DFT results

[RPBE ΔSCF on r2SCAN+rVV10 geometries] clean Ru(0001) surface, C atom (bonded to 3 H and N; one of 2 alike) of intact adsorbed 1,3-dimethylimidazol-2-ylidene, coverage = 0.99/nm2 (remark: its lab check passed, but had no case like this): C 1s binding energy (referenced to the Fermi level, calibrated to one measured line) = 285.92 eV
[HSE06 ΔSCF on r2SCAN+rVV10 geometries] clean AlN(10-10) surface, C atom (bonded to 2 H and C, and to N of the surface) of intact adsorbed C2H4, coverage = 1.08/nm2 (remark: its lab check passed, but had no case like this): C 1s XPS binding energy referred to the vacuum level of the surface before adsorption and calibrated to a single measured peak = 290.06 eV
[r2SCAN ΔSCF on r2SCAN+rVV10 geometries] gaseous (tert-butyl)arsine (AsH2(tBu)), C atom (bonded to 3 C and As), molecule in isolation (remark: its lab check passed, but lacked some of these elements): C 1s photoelectron peak position on a vacuum-referenced binding-energy scale calibrated with one experimental line = 290.61 eV, C 1s binding energy shift relative to C bonded to 4 H in gas-phase CH4 = -0.23 eV, initial-state part of BE(C 1s) − BE(1s of C bonded to 4 H in CH4 gas) = 1.35 eV, C 1s final-state shift (screening part only) vs. C bonded to 4 H in CH4(g) = -1.58 eV
[PBEsol ΔSCF on r2SCAN+rVV10 geometries] clean RuAl(110) surface, C atom (bonded to 2 H and 2 C; C-C 1.50 to 1.52 Å) of intact adsorbed Ru(EtCp)2, coverage = 1.00/nm2 (remark: its lab check passed, but had no case like this; partly dissociated, with a bond stretched by over 18%; at best metastable, as a reacted form is lower): C 1s binding energy (referenced to the Fermi level, calibrated to one measured line) = 285.12 eV
[PBEsol ΔSCF on r2SCAN+rVV10 geometries] bare Ir(111), C atom (bonded to 3 F and C) of intact adsorbed CF3COOH, coverage 0.98 per nm² (remark: its lab check passed, but had no case like this): C 1s binding energy (referenced to the Fermi level, calibrated to one measured line) = 290.79 eV
[PBEsol ΔSCF on r2SCAN+rVV10 geometries] clean Si(100)-p(2×2) surface with asymmetric dimers, C atom (bonded to 3 H and N) of intact adsorbed HNEtMe, coverage = 0.85/nm2: C 1s XPS binding energy referred to the vacuum level of the surface before adsorption and calibrated to a single measured peak = 291.30 eV
[r2SCAN ΔSCF on r2SCAN+rVV10 geometries] bare C54-TiSi2(001), C atom (bonded to 3 H and C) of intact adsorbed C2H6, coverage 0.64 per nm² (remark: its lab check passed, but had no case like this; the thin slab distorts; the surface is metastable, as it has a lower form): C 1s binding energy (referenced to the Fermi level, calibrated to one measured line) = 285.58 eV
[PBEsol ΔSCF on r2SCAN+rVV10 geometries] OH-terminated amorphous Al2O3 (7.2 OH nm⁻²), C atom (bonded to 2 H, C and Ga; one of 3 alike) of intact adsorbed GaEt3, coverage = 0.90/nm2 (remark: its lab check passed, but had no case like this; one small patch, and a learned potential made the glass; the surface is metastable, as it has a lower form): C 1s XPS binding energy referred to the vacuum level of the surface before adsorption and calibrated to a single measured peak = 288.42 eV
[PBEsol ΔSCF on r2SCAN+rVV10 geometries] O(2×1)/Mo(110) with threefold-hollow adsorption at θ_O = 0.5, C atom (bonded to 3 H and In; C-In 2.22 Å) of intact adsorbed InMe3, coverage = 0.89/nm2 (remark: its lab check passed, but had no case like this; at best metastable, as a reacted form is lower): C 1s binding energy (referenced to the Fermi level, calibrated to one measured line) = 282.75 eV
[r2SCAN ΔSCF on r2SCAN+rVV10 geometries] low-cristobalite SiO2 (101) facet terminated by single silanols at 4.9/nm², C atom (in C8H22HfN3; bonded to 3 H and C; one of 4 alike) of the adsorbed product of the step O-Hf(NEt2)3* + NH3 → O-Hf(NH2)(NEt2)2* + HNEt2 (earlier: Hf(NEt2)4 binds at O-H and loses NEt2 as HNEt2), coverage = 0.61/nm2 (remark: its lab check passed, but had no case like this; the product may have lower forms): C 1s XPS binding energy referred to the vacuum level of the surface before adsorption and calibrated to a single measured peak = 289.93 eV
[HSE06 ΔSCF on r2SCAN+rVV10 geometries] OH-terminated m-HfO2(-111) (terminal OH: 2.3 nm⁻², bridging OH: 2.3 nm⁻²), C atom (bonded to N and 2 C; C-N 1.35 Å, C-C 1.40 to 1.41 Å) of intact adsorbed benzotriazole, coverage = 0.76/nm2 (remark: its lab check passed, but had no case like this): C 1s XPS binding energy referred to the vacuum level of the surface before adsorption and calibrated to a single measured peak = 291.44 eV
[r2SCAN ΔSCF on r2SCAN+rVV10 geometries] bare NiSi(010), in the setting Pnma, whose b is the shortest axis, C atom (bonded to F, and to 2 Si and Ni of the surface) of intact adsorbed CF, coverage 0.89 per nm² (remark: its lab check passed, but had no case like this; the thin slab distorts; the surface is metastable, as it has a lower form; a bond of the surface opens): C 1s binding energy (referenced to the Fermi level, calibrated to one measured line) = 284.23 eV
[r2SCAN ΔSCF on r2SCAN+rVV10 geometries] bare CoSi2(111), ending in a Si-Co-Si trilayer, C atom (bonded to O and 2 C) of intact adsorbed acetylacetone (enol), coverage 0.91 per nm² (remark: its lab check passed, but had no case like this): C 1s binding energy (referenced to the Fermi level, calibrated to one measured line) = 285.76 eV
[PBEsol ΔSCF on r2SCAN+rVV10 geometries] pristine surface of amorphous InGaZnO4, C atom (bonded to H and 2 C) of intact adsorbed hexafluoroacetylacetone (enol), coverage = 0.86/nm2 (remark: its lab check passed, but had no case like this; one small patch, and a learned potential made the glass; at best metastable, as a reacted form is lower; a bond of the surface opens): C 1s XPS binding energy referred to the vacuum level of the surface before adsorption and calibrated to a single measured peak = 290.47 eV
[r2SCAN ΔSCF on r2SCAN+rVV10 geometries] bare MgO(100), C atom (bonded to 3 H and N; one of 2 alike) of intact adsorbed SiMe3(NMe2), coverage 0.71 per nm² (remark: its lab check passed, but had no case like this): C 1s XPS binding energy referred to the vacuum level of the surface before adsorption and calibrated to a single measured peak = 290.60 eV
[r2SCAN ΔSCF on r2SCAN+rVV10 geometries] gaseous neopentane, C atom (bonded to 3 H and C; one of 4 alike), molecule in isolation: C 1s photoelectron peak position on a vacuum-referenced binding-energy scale calibrated with one experimental line = 290.27 eV, C 1s binding energy shift relative to C bonded to 4 H in gas-phase CH4 = -0.57 eV, initial-state part of BE(C 1s) − BE(1s of C bonded to 4 H in CH4 gas) = 0.11 eV, C 1s final-state shift (screening part only) vs. C bonded to 4 H in CH4(g) = -0.68 eV
[PBEsol ΔSCF on r2SCAN+rVV10 geometries] gaseous trimethoxy(phenyl)silane (SiPh(OMe)3), C atom (bonded to H and 2 C; C-C 1.39 to 1.40 Å; one of 2 alike), molecule in isolation: C 1s photoelectron peak position on a vacuum-referenced binding-energy scale calibrated with one experimental line = 290.14 eV, C 1s binding energy shift relative to C bonded to 4 H in gas-phase CH4 = -0.70 eV
[r2SCAN ΔSCF on r2SCAN+rVV10 geometries] clean Rh(111) surface, C atom (bonded to H and 2 C, and to Rh of the surface; one of 6 alike) of intact adsorbed benzene, coverage = 1.01/nm2 (remark: its lab check passed, but had no case like this): C 1s binding energy (referenced to the Fermi level, calibrated to one measured line) = 284.30 eV
[RPBE ΔSCF on r2SCAN+rVV10 geometries] clean Co(0001) surface, C atom (in C6H18N3Si; bonded to 3 H and N; one of 6 alike) of reacted SiH(NMe2)3 (split into C6H18N3Si (on Co) and H (on Co)), coverage = 1.19/nm2 (remark: its lab check passed, but had no case like this; other products may be lower; the hole is probably overscreened in this small cell; a charge-transfer final state, so the main line may lie higher): C 1s binding energy (referenced to the Fermi level, calibrated to one measured line) = 286.26 eV